First-principles data

formula, space group, case, functional, calculated electronic band gap [eV]
Hf4CN, I41md, -, HSE, 0.0
MgCd3Te4, I-42m, -, r2SCANh, 2.1
Be3ZnTe3S, R3m, -, GGA-PBEsol, 1.7
C3Se8, #2, at 0.5 gigapascals, HSE06+D3(BJ), 1.7